[r2SCAN on r2SCAN+rVV10 geometries] (NH₂ + H)/Si(100)-(2×1) (one pair per dimer, all NH₂ on one side of the row), surface N atom (bonded to 2 H and Si, and to Hf of the adsorbate; 0.1 Å below the adsorbate-free surface's top heavy atom) beside the adsorbed product of the step N-H* + Hf(NEtMe)4 → N-Hf(NEtMe)3* + HNEtMe, coverage 0.85 × 10¹⁴ cm⁻² (remark: the product may have lower forms): ground-state Bader charge of N = -1.60 e, atoms-in-molecules (AIM) charge on N with the core vacancy present and its charge counted = -1.43 e